According to r2SCAN+rVV10, a single Ir adatom at a close-packed step of Rh(100) (remark: this method missed its lab check on metal adatoms; the program warned about an electronic state; the slab's magnetism may be an artefact) has an adsorption energy of the adatom attached to the step from the lower terrace, free-atom reference (negative = bound) of -6.701 eV.